Computed values

Compound & Case & Functional & Remark & EB(C 1s) (EF = 0, calibrated to one experimental line) [eV] \\
\hline
pristine (010) facet of Pnma NiSi (smallest lattice constant b) & C atom (bonded to H, 2 C and Ru, and to Ni of the surface) of intact adsorbed RuCp2, coverage 0.89 per nm² & RPBE ΔSCF on r2SCAN+rVV10 geometries & its lab check passed, but had no case like this; the thin slab distorts; the surface is metastable, as it has a lower form; partly dissociated, with a bond stretched by over 18% & 284.67 \\